formula & symmetry & case & functional & remark & result \\
\hline
Hf-Ta-Al compound Hf$_2$Ta$_2$Al$_3$ & P6/mmm & - & PET-OMat-S (machine-learned potential) & - & elastic stiffness constant C$_{44}$ 82.76 GPa; VRH Poisson's ratio 0.238; longitudinal wave speed c$_L$ in a polycrystal 4.929 km s⁻¹; polycrystalline transverse sound velocity 2.889 km s⁻¹; Debye temperature derived from elastic moduli 365.2 K \\
CdZn$_3$Se$_2$Te$_2$ & Pm & -3.6% equibiaxial strain in (010) & DFT-LDA & doubtful: the result may owe much to the strain of another method's geometry & calculated band-gap energy 0.36 eV \\